DFT results

AgCu2Al3 (Fmm2), -0.8% biaxial strain in the (001) plane; EAM (force field); E(ε) − E(0) 0.615 meV per atom; average in-plane normal stress (+ tensile, − compressive) -0.782 GPa
Ga2SeS, 2D form, +0.5% in-plane biaxial strain; PET-OMAD-S (machine-learned potential); E(ε) − E(0) 0.420 meV per atom; mean normal membrane stress (tension positive) 0.459 N/m
MgVPCl (P4/mmm, #123), (001)-plane biaxial strain: -1.5%; DFT (PBE); E(ε) − E(0) 3.969 meV per atom; average in-plane normal stress (+ tensile, − compressive) -2.632 GPa
InGaAl2O6 (Cm, #8), +1% equibiaxial strain in (001), other strain components zero; DFT-LDA (remark: doubtful); E(ε) − E(0) 1.545 meV per atom